At the DFT (r2SCAN) level, orthorhombic Al1 In7 Sb8 [Amm2, no. 38] (uniaxially strained by -2% along [010]) shows an energy relative to the unstrained cell of 2.832 meV/atom and a uniaxial stress, positive in tension of -1.334 GPa.
At the r2SCAN+D3(BJ) level, monoclinic Br6 Ca1 Sr2 [C2/m, no. 12] (uniaxially strained by -0.75% along [001]) shows an energy relative to the unstrained cell of 0.240 meV/atom and a uniaxial stress, positive in tension of -0.250 GPa.
According to PET-OMAD-S (machine-learned potential), C54 TiGe2 [Fddd, no. 70] (ε_biax = -0.5% in the (010) plane) has an energy relative to the unstrained cell of 0.817 meV/atom and a mean in-plane stress, positive in tension of -1.713 GPa.
At the GFN1-xTB (tight binding) level, trigonal O1 Ti6 [P-31c, no. 163] (ε_biax = +2% in the (0001) plane) shows an energy relative to the unstrained cell of 11.09 meV/atom and a mean in-plane stress, positive in tension of 4.733 GPa.
At the CHGNet 0.3.0 (machine-learned potential) level, tetragonal Nb1 Pt3 [I4/mmm, no. 139] (ε_biax = +1.2% in the (001) plane) shows an energy relative to the unstrained cell of 1.113 meV/atom and a mean in-plane stress, positive in tension of 0.943 GPa.
According to DFT (r2SCAN), orthorhombic In7 Pb5 [Pmm2, no. 25] (ε_biax = +2.25% in the (001) plane) (remark: doubtful) has an energy relative to the unstrained cell of 3.283 meV/atom.
According to r2SCAN+D3(BJ), Nb2MoTe6 [C2/m] (+1% biaxial strain in the (100) plane, other dimensions held) has an energy relative to the unstrained cell of 1.318 meV/atom and a mean in-plane stress, positive in tension of 0.946 GPa.
At the PET-MAD-S 1.6 (machine-learned potential) level, tetragonal Sb4 Sc2 Zn1 [P-4m2, no. 115] (ε_biax = -1.6% in the (001) plane) shows an energy relative to the unstrained cell of 4.140 meV/atom and a mean in-plane stress, positive in tension of -1.728 GPa.
According to hybrid DFT (HSE06), rock-salt CdO (ε_biax = +2% in the (110) plane) has an energy relative to the unstrained cell of 6.987 meV/atom and a mean in-plane stress, positive in tension of 4.256 GPa.
According to rev-vdW-DF2, trigonal Hf1 Pt2 S2 Se4 [P3m1, no. 156] (ε_biax = -0.8% in the (0001) plane) has an energy relative to the unstrained cell of 1.363 meV/atom and a mean in-plane stress, positive in tension of -1.274 GPa.
According to optPBE-vdW, In5AlP4Sb2 [Cm] (-1% uniaxial strain along [010]) has an energy relative to the unstrained cell of 0.665 meV/atom and a uniaxial stress, positive in tension of -0.733 GPa.
At the PET-OMat-S (machine-learned potential) level, tetragonal Cr2 Hg1 O4 [I4_1/amd, no. 141] (-3% biaxial strain in (100), no Poisson relaxation) (remark: doubtful) shows an energy relative to the unstrained cell of 24.95 meV/atom and a mean in-plane stress, positive in tension of -11.37 GPa.
According to PET-OMat-S (machine-learned potential), NiAg5In4 [C2/m] (-1.2% biaxial strain in the (001) plane) has an energy relative to the unstrained cell of 1.410 meV/atom and a mean in-plane stress, positive in tension of -0.862 GPa.
At the r2SCAN+D4+SOC level, Fr2ZnCdAs2 [P-6m2] (+0.5% biaxial strain in the (0001) plane) shows an energy relative to the unstrained cell of 0.498 meV/atom and a mean in-plane stress, positive in tension of 0.478 GPa.
According to DFT (r2SCAN), tetragonal Co1 Ni1 P1 [P4/nmm, no. 129] (ε_biax = -1.5% in the (100) plane) (remark: doubtful) has an energy relative to the unstrained cell of 6.136 meV/atom.
According to DFT-PBEsol, tetragonal Hf1 O4 Zr1 [P-4m2, no. 115] (ε_biax = +2.4% in the (001) plane) has an energy relative to the unstrained cell of 21.60 meV/atom and a mean in-plane stress, positive in tension of 13.13 GPa.
According to DFT (LDA), rhombohedral Ga1 In1 Mg1 O4 [R3m, no. 160] (+1.6% biaxial strain in (0001), no Poisson relaxation) has an energy relative to the unstrained cell of 6.681 meV/atom and a mean in-plane stress, positive in tension of 5.997 GPa.
According to r2SCAN+SOC, antiperovskite Ba3SnO (ε_biax = +1.5% in the (001) plane) has an energy relative to the unstrained cell of 3.669 meV/atom and a mean in-plane stress, positive in tension of 1.167 GPa.
According to PET-OMat-S (machine-learned potential), orthorhombic Al3 Fe5 [Cmmm, no. 65] (uniaxially strained by -1.5% along [001]) has an energy relative to the unstrained cell of 1.845 meV/atom and a uniaxial stress, positive in tension of -3.353 GPa.
At the PET-OMAD-S (machine-learned potential) level, C15 TiCr2 (uniaxially strained by +1.2% along [111]) shows an energy relative to the unstrained cell of 0.756 meV/atom and a uniaxial stress, positive in tension of 1.655 GPa.
At the DFT-PBEsol level, rhombohedral Ca6 Mo1 O12 W1 [R-3, no. 148] (uniaxially strained by +3% along [11-20]) shows an energy relative to the unstrained cell of 5.357 meV/atom and a uniaxial stress, positive in tension of 4.355 GPa.
At the PET-OMat-S (machine-learned potential) level, monoclinic N2 Sr3 [C2/m, no. 12] (uniaxially strained by -1.5% along [100]) shows an energy relative to the unstrained cell of 0.716 meV/atom and a uniaxial stress, positive in tension of -0.690 GPa.
At the PET-MAD-S 1.6 (machine-learned potential) level, Y2Cu4As5 [I4/mmm] (+1.6% uniaxial strain along [110]) shows an energy relative to the unstrained cell of 1.482 meV/atom and a uniaxial stress, positive in tension of 1.611 GPa.
At the r2SCAN+D3(BJ) level, Zr2SnSSe5 [Cm] (+1.6% biaxial strain in the (001) plane) shows an energy relative to the unstrained cell of 4.929 meV/atom and a mean in-plane stress, positive in tension of 1.918 GPa.